DFT results

tetragonal Ga2CuPd (P4/mmm, no. 123) / DFT-r2SCAN / Pd 4d projected DOS at the Fermi level (states/eV per Pd atom) 0.15 / Cu 3d projected DOS at the Fermi level (states/eV per Cu atom) 0.12 / Ga 4s projected DOS at the Fermi level (states/eV per Ga atom) 0.093 / Ga 4p projected DOS at the Fermi level (states/eV per Ga atom) 0.26
BaPtGe (P213) / DFT-r2SCAN / Ba 5d projected DOS at the Fermi level (states/eV per Ba atom) 0.19 / Pt 5d projected DOS at the Fermi level (states/eV per Pt atom) 0.11 / Ge 4s projected DOS at the Fermi level (states/eV per Ge atom) 0.012 / Ge 4p projected DOS at the Fermi level (states/eV per Ge atom) 0.24
cubic Pt3Sr2O9 (I23, no. 197) / DFT-r2SCAN / Sr 4d projected DOS at the Fermi level (states/eV per Sr atom) 0.051 / Pt 5d projected DOS at the Fermi level (states/eV per Pt atom) 0.63 / O 2p projected DOS at the Fermi level (states/eV per O atom) 0.34
orthorhombic Ni2Co3Fe3 (Immm, no. 71) / DFT-r2SCAN / Fe 3d projected DOS at the Fermi level (states/eV per Fe atom) 0.26 / Co 3d projected DOS at the Fermi level (states/eV per Co atom) 0.20 / Ni 3d projected DOS at the Fermi level (states/eV per Ni atom) 0.65
monoclinic Sn2PdMg2 (C2/m, no. 12) / DFT-r2SCAN / Pd 4d projected DOS at the Fermi level (states/eV per Pd atom) 0.16 / Sn 5s projected DOS at the Fermi level (states/eV per Sn atom) 0.045 / Sn 5p projected DOS at the Fermi level (states/eV per Sn atom) 0.35
MnRuP (P-62m) / DFT-r2SCAN / Mn 3d projected DOS at the Fermi level (states/eV per Mn atom) 0.31 / Ru 4d projected DOS at the Fermi level (states/eV per Ru atom) 0.33 / P 3p projected DOS at the Fermi level (states/eV per P atom) 0.083
cubic Pd6Y2P (Fm-3m, no. 225) / DFT-r2SCAN / Y 4d projected DOS at the Fermi level (states/eV per Y atom) 0.47 / Pd 4d projected DOS at the Fermi level (states/eV per Pd atom) 0.15 / P 3p projected DOS at the Fermi level (states/eV per P atom) 0.28
monoclinic BaCm(PO4)2 (C2/c, no. 15) / DFT-r2SCAN / Ba 5d projected DOS at the Fermi level (states/eV per Ba atom) 0.027 / Cm 6d PDOS at E_F (states/eV/Cm atom) 0.087 / Cm 5f PDOS at E_F (states/eV/Cm atom) 1.55 / P 3p projected DOS at the Fermi level (states/eV per P atom) 0.007 / O 2p projected DOS at the Fermi level (states/eV per O atom) 0.44
Sc4P3Te (P63/mmc) / DFT-r2SCAN / Sc 3d projected DOS at the Fermi level (states/eV per Sc atom) 0.34 / P 3p projected DOS at the Fermi level (states/eV per P atom) 0.025 / Te 5s projected DOS at the Fermi level (states/eV per Te atom) 0.002 / Te 5p projected DOS at the Fermi level (states/eV per Te atom) 0.024
YNiZnSi2 (I-4m2) / DFT-r2SCAN / Y 4d projected DOS at the Fermi level (states/eV per Y atom) 0.35 / Ni 3d projected DOS at the Fermi level (states/eV per Ni atom) 0.29 / Zn 3d projected DOS at the Fermi level (states/eV per Zn atom) 0.011 / Si 3p projected DOS at the Fermi level (states/eV per Si atom) 0.16
Ca4Ag5Zn2 (P2/m) / DFT-r2SCAN / Ca 3d projected DOS at the Fermi level (states/eV per Ca atom) 0.43 / Ag 4d projected DOS at the Fermi level (states/eV per Ag atom) 0.027 / Zn 3d projected DOS at the Fermi level (states/eV per Zn atom) 0.006
tetragonal Zn3Au2Pd (P4/mmm, no. 123) / DFT-r2SCAN / Pd 4d projected DOS at the Fermi level (states/eV per Pd atom) 0.21 / Au 5d projected DOS at the Fermi level (states/eV per Au atom) 0.062 / Zn 3d projected DOS at the Fermi level (states/eV per Zn atom) 0.006
orthorhombic Zn4NiSc (Pmma, no. 51) / DFT-r2SCAN / Sc 3d projected DOS at the Fermi level (states/eV per Sc atom) 0.83 / Ni 3d projected DOS at the Fermi level (states/eV per Ni atom) 0.42 / Zn 3d projected DOS at the Fermi level (states/eV per Zn atom) 0.009
monoclinic CoNb2Zr (P2_1/m, no. 11) / DFT-r2SCAN / Zr 4d projected DOS at the Fermi level (states/eV per Zr atom) 0.87 / Nb 4d projected DOS at the Fermi level (states/eV per Nb atom) 0.87 / Co 3d projected DOS at the Fermi level (states/eV per Co atom) 0.81
rhombohedral Cu4ScP2 (R-3m, no. 166) / DFT-r2SCAN / Sc 3d projected DOS at the Fermi level (states/eV per Sc atom) 0.50 / Cu 3d projected DOS at the Fermi level (states/eV per Cu atom) 0.040 / P 3p projected DOS at the Fermi level (states/eV per P atom) 0.10
monoclinic Au2RhLa6 (P2_1/c, no. 14) / DFT-r2SCAN / La 5d projected DOS at the Fermi level (states/eV per La atom) 1.06 / La 4f projected DOS at the Fermi level (states/eV per La atom) 0.12 / Rh 4d projected DOS at the Fermi level (states/eV per Rh atom) 0.20 / Au 5d projected DOS at the Fermi level (states/eV per Au atom) 0.058
monoclinic Pd3SrAs2 (C2/m, no. 12) / DFT-r2SCAN / Sr 4d projected DOS at the Fermi level (states/eV per Sr atom) 0.24 / Pd 4d projected DOS at the Fermi level (states/eV per Pd atom) 0.36 / As 4s projected DOS at the Fermi level (states/eV per As atom) 0.034 / As 4p projected DOS at the Fermi level (states/eV per As atom) 0.52
monoclinic PaCuNaSe4 (P2_1/m, no. 11) / DFT-r2SCAN / Cu 3d projected DOS at the Fermi level (states/eV per Cu atom) 0.056 / Pa 6d projected DOS at the Fermi level (states/eV per Pa atom) 0.031 / Pa 5f projected DOS at the Fermi level (states/eV per Pa atom) 0.44 / Se 4p projected DOS at the Fermi level (states/eV per Se atom) 0.075
BaSbP (P21/m) / r2SCAN+rVV10 / Ba 5d projected DOS at the Fermi level (states/eV per Ba atom) 0.20 / Sb 5s projected DOS at the Fermi level (states/eV per Sb atom) 0.036 / Sb 5p projected DOS at the Fermi level (states/eV per Sb atom) 0.37 / P 3p projected DOS at the Fermi level (states/eV per P atom) 0.25
orthorhombic Ga3Fe5 (Cmmm, no. 65) / DFT-r2SCAN / Fe 3d projected DOS at the Fermi level (states/eV per Fe atom) 0.38 / Ga 4s projected DOS at the Fermi level (states/eV per Ga atom) 0.034 / Ga 4p projected DOS at the Fermi level (states/eV per Ga atom) 0.21
monoclinic Cr3Mo2B4 (P2_1/c, no. 14) / DFT-r2SCAN / Mo 4d projected DOS at the Fermi level (states/eV per Mo atom) 0.71 / Cr 3d projected DOS at the Fermi level (states/eV per Cr atom) 1.13 / B 2p projected DOS at the Fermi level (states/eV per B atom) 0.071
orthorhombic Ti2Y (Cmcm, no. 63) / DFT-r2SCAN / Y 4d projected DOS at the Fermi level (states/eV per Y atom) 0.54 / Ti 3d projected DOS at the Fermi level (states/eV per Ti atom) 0.66
tetragonal In8RhU2 (P4/mmm, no. 123) / DFT-r2SCAN / U 6d projected DOS at the Fermi level (states/eV per U atom) 0.42 / U 5f projected DOS at the Fermi level (states/eV per U atom) 0.59 / Rh 4d projected DOS at the Fermi level (states/eV per Rh atom) 0.37 / In 5s projected DOS at the Fermi level (states/eV per In atom) 0.044 / In 5p projected DOS at the Fermi level (states/eV per In atom) 0.20
tetragonal Pt9HfMg2 (P4/mmm, no. 123) / DFT-r2SCAN / Hf 5d projected DOS at the Fermi level (states/eV per Hf atom) 0.26 / Pt 5d projected DOS at the Fermi level (states/eV per Pt atom) 0.79